Compound  Space group  Theory  Remark  Result  experiment
MoRh3Ga2  P4/mmm, no. 123  PET-OMat-S (machine-learned potential)  -  Hill shear modulus 89.81 GPa; Young's modulus (Voigt–Reuss–Hill average) 235.0 GPa; single-crystal elastic constant C11 350.4 GPa; single-crystal elastic constant C12 100.7 GPa; single-crystal elastic constant C13 171.2 GPa; single-crystal elastic constant C33 256.3 GPa  -
In6AsSb5  Pmm2  PBEsol  -  Hill shear modulus 20.81 GPa; Young's modulus (Voigt–Reuss–Hill average) 54.01 GPa; Poisson's ratio νH in the Hill approximation 0.297; estimated Vickers hardness (empirical correlation) 3.143 GPa; isotropic aggregate VP 3.570 km/s; transverse wave speed cT in a polycrystalline solid 1.916 km/s  -
CaHfSe3  P-1, no. 2  PBEsol  -  Hill shear modulus 19.49 GPa; Young's modulus (Voigt–Reuss–Hill average) 49.11 GPa; Poisson's ratio νH in the Hill approximation 0.260; isotropic aggregate VP 3.198 km/s; transverse wave speed cT in a polycrystalline solid 1.822 km/s  -
In6TeS5  Cm, no. 8  PET-OMAD-S+D3(BJ) (machine-learned potential)  -  Hill shear modulus 15.77 GPa; Young's modulus (Voigt–Reuss–Hill average) 40.67 GPa; maximum zone-centre phonon frequency ω_max of the modelled cell 304.8 1/cm; alloy formation enthalpy from the R-3m parent compounds InTe and InS 13.84 meV atom⁻¹; Poisson's ratio νH in the Hill approximation 0.290  -
BeMn3S4  Cm  SevenNet-0+D3(BJ) (machine-learned potential)  doubtful  Hill shear modulus 9.89 GPa; Young's modulus (Voigt–Reuss–Hill average) 22.92 GPa; maximum zone-centre phonon frequency ω_max of the modelled cell 503.9 1/cm; Poisson's ratio νH in the Hill approximation 0.159; isotropic aggregate VP 2.558 km/s; transverse wave speed cT in a polycrystalline solid 1.629 km/s  -
ZrTiHf2O8  Immm, no. 71  PBEsol  -  Hill shear modulus 101.7 GPa; Young's modulus (Voigt–Reuss–Hill average) 264.7 GPa; Poisson's ratio νH in the Hill approximation 0.301; isotropic aggregate VP 7.026 km/s; transverse wave speed cT in a polycrystalline solid 3.749 km/s  -
NiAg2  I4/mmm, no. 139  PBEsol  -  Hill shear modulus 44.95 GPa; Young's modulus (Voigt–Reuss–Hill average) 122.2 GPa; single-crystal elastic constant C11 209.4 GPa; single-crystal elastic constant C12 96.60 GPa; single-crystal elastic constant C13 132.7 GPa; single-crystal elastic constant C33 164.4 GPa  -
Cd2InPN4  Pmn21  PET-OMat-S (machine-learned potential)  -  Hill shear modulus 58.19 GPa; Young's modulus (Voigt–Reuss–Hill average) 152.0 GPa; maximum zone-centre phonon frequency ω_max of the modelled cell 861.8 1/cm; Poisson's ratio νH in the Hill approximation 0.306; isotropic aggregate VP 5.712 km/s; transverse wave speed cT in a polycrystalline solid 3.017 km/s  -
Ge3C  P63mc, no. 186  PET-MAD-S 1.6 (machine-learned potential)  -  Hill shear modulus 59.34 GPa; Young's modulus (Voigt–Reuss–Hill average) 147.5 GPa; single-crystal elastic constant C11 165.7 GPa; single-crystal elastic constant C12 50.10 GPa; single-crystal elastic constant C13 50.63 GPa; single-crystal elastic constant C33 235.1 GPa  -
Ti4Mo  C2/m, no. 12  EAM (force field)  -  Hill shear modulus 47.23 GPa; Young's modulus (Voigt–Reuss–Hill average) 125.7 GPa; Poisson's ratio νH in the Hill approximation 0.331; isotropic aggregate VP 5.824 km/s; transverse wave speed cT in a polycrystalline solid 2.930 km/s; Debye temperature from elastic wave velocities 377.8 K  Ti0.8Mo0.2 (alloy, bcc (β), Im-3m): Debye temperature = 305 K (calorimetric, low-temperature specific heat)
CsRb2InBr4  P2/m, no. 10  PET-MAD-S 1.6 (machine-learned potential)  -  Hill shear modulus 6.65 GPa; Young's modulus (Voigt–Reuss–Hill average) 17.20 GPa; Poisson's ratio νH in the Hill approximation 0.293; isotropic aggregate VP 2.496 km/s; transverse wave speed cT in a polycrystalline solid 1.350 km/s; Debye temperature from elastic wave velocities 129.0 K  -
TiNb6In  Pm-3, no. 200  SevenNet-0 (machine-learned potential)  -  Hill shear modulus 48.34 GPa; Young's modulus (Voigt–Reuss–Hill average) 131.5 GPa; single-crystal elastic constant C11 238.9 GPa; single-crystal elastic constant C12 115.7 GPa; single-crystal elastic constant C44 41.09 GPa; Poisson's ratio νH in the Hill approximation 0.360  -
SrLuAgSe3  Cmcm  PBEsol  -  Hill shear modulus 21.42 GPa; Young's modulus (Voigt–Reuss–Hill average) 56.53 GPa; Poisson's ratio νH in the Hill approximation 0.320; isotropic aggregate VP 3.398 km/s; transverse wave speed cT in a polycrystalline solid 1.750 km/s  -
NaAsS2  R-3m, no. 166  vdW-DF-cx  -  Hill shear modulus 32.19 GPa; Young's modulus (Voigt–Reuss–Hill average) 79.09 GPa; single-crystal elastic constant C11 105.7 GPa; single-crystal elastic constant C12 23.70 GPa; single-crystal elastic constant C13 27.10 GPa  -
Ag2PbCl4  C2/m, no. 12  GFN1-xTB (tight binding)  -  Hill shear modulus 7.72 GPa; Young's modulus (Voigt–Reuss–Hill average) 21.08 GPa; Poisson's ratio νH in the Hill approximation 0.365; isotropic aggregate VP 2.659 km/s; transverse wave speed cT in a polycrystalline solid 1.226 km/s  -
Pb4HgSe3Te2  R3m, no. 160  GFN1-xTB (tight binding)  -  Hill shear modulus 40.08 GPa; Young's modulus (Voigt–Reuss–Hill average) 104.5 GPa; single-crystal elastic constant C11 133.0 GPa; single-crystal elastic constant C12 49.05 GPa; single-crystal elastic constant C13 78.12 GPa; single-crystal elastic constant C33 123.1 GPa  -